First-principles data

compound & space group & system & method & remark & initial-state chemical shift of the lanthanum 3d binding energy for one atom 4.9 Å from the centre of the defect, referenced to the perfect lattice [eV] & initial-state La 3d BE shift vs. pristine bulk (one atom at 6.2 Å from the defect center, lower-valued of 2 distinct environments there) [eV] & La 3d BE(defective) − BE(pristine), initial state only, 2-atom mean for the higher-valued of 2 kinds of site at 6.2 Å from the defect centre [eV] & initial-state chemical shift of the lanthanum 3d binding energy for one atom 7.4 Å from the centre of the defect, referenced to the perfect lattice [eV] \\
\hline
hexagonal La$_2$O$_3$ & P$\bar{3}$m1 & complex formed by Si substituting for La and the O self-interstitial, net charge -1, at the O lattice position having 4 La atoms 2.37 to 2.45 Å away & DFT-r2SCAN & such values missed their lab check, which had only other elements & -0.11 & -0.55 & -0.43 & -0.34 \\